HSE06 on r2SCAN geometries gives an In atom (bonded to 6 O at 2.17 to 2.36 Å) in amorphous InGaZnO4 (a-InGaZnO4) (pristine, quenched model 1) (remark: such values missed their lab check, which had only other elements; a learned potential made the glass; the sign means little, as η is near 1) an indium-115 quadrupolar coupling C_Q of 110 MHz.
ωB97M-V/SMD//B3LYP-D4 with 12 explicit outer waters gives [Co(HO2)(OH)(H2O)4](aq) (octahedral, quartet, ligand bound by 1 O, protonated at O; ligand, in any protonation state: peroxide) a summed IAO partial charge of the outer waters of -0.15 e.
HISS predicts that absorbed moisture (a single H2O, molecular or as two -OH groups) in amorphous indium-gallium-zinc oxide with a metal atom ratio of 1:3:6 (at a site beside a void where it rests at charge 0 as two hydroxyls, with O bonded to Ga at 1.93 Å, Zn at 2.18 Å, In at 2.28 Å, and O bonded to Zn at 2.00 Å, Zn at 2.08 Å, Ga at 2.12 Å, Fermi level at the conduction band minimum, against water vapour) (remark: a learned potential made the glass; not checked against measurements, and a related check on crystals missed; without dispersion; one site in one model) has an E_form, charge state 0 of -1.17 eV.
RPBE on rescaled r2SCAN geometries gives a free-standing (111) nanofilm (thickness 0.18 nm) of Mo [Im-3m, cubic] (conduction along [1-21] at 300 K, 2 atomic planes thick) (remark: not checked against measurements) a ballistic conductance per unit width at E − EF = -0.2 eV of 0.000 G₀/nm, a ballistic conductance per unit width at E − EF = -0.1 eV of 0.000 G₀/nm, a ballistic conductance per unit width at E − EF = +0.1 eV of 0.000 G₀/nm and a ballistic conductance per unit width at E − EF = +0.2 eV of 0.000 G₀/nm.
r2SCAN gives a substitutional carbon impurity in Ge (tetrahedral Td configuration in the 0 charge state, lattice fixed at experimental values) a mean C–Ge distance over 4 neighbors of the defect C atom in a 64-site cell with one k-point of 2.115 Å and a total spin magnetic moment of 0 μ_B.
r2SCAN-D4//ωB97X-D3(BJ) predicts that the gas-phase dissociative ionization e⁻ + MoO2MeCl → Mo(O)MeCl + O⁺ + 2 e⁻ (remark: not checked against measurements) has a thermodynamic threshold (T = 0 K) of 20.39 eV.
transition-state theory on optB88-vdW//r2SCAN+rVV10 predicts that the reaction N-H* + SnCl4 → N-SnCl3* + HCl on amorphous Si2N2O with surface coverages of 1.7 nm⁻² for NH2, 3.4 nm⁻² for OH and 3.4 nm⁻² for NH (1.18 nm² surface unit cell, gas-phase pressure of 10 Pa) (remark: r2SCAN+rVV10 missed its lab check on sticking probabilities; a higher saddle may lie on the way; an upper limit; its edge-sharing tetrahedra may be unusually reactive; one patch of a glass that a learned potential made; the slab has a lower form) has a log10 of the site-normalized net reaction rate in s⁻¹ at 150 °C, with competing channels neglected of 2.6, a log10 of the site-normalized net reaction rate in s⁻¹ at 250 °C, with competing channels neglected of 2.5, a log10 of the site-normalized net reaction rate in s⁻¹ at 350 °C, with competing channels neglected of 2.0 and a log10 of the site-normalized net reaction rate in s⁻¹ at 450 °C, with competing channels neglected of 1.6.
PW6B95-D3(BJ)//ωB97X-D3(BJ) predicts that the product complex (PC) of CH3CH2SH(g) + Si(OCH3)(OSiH3)3(g) → CH3OH(g) + Si(OSiH3)3(SCH2CH3)(g) (singlet; second reactant: a molecular model of a methoxy group; surface modeled: silica) (remark: not checked against measurements) has a ΔH_298 with respect to the isolated reactants of 22.2 kJ mol⁻¹.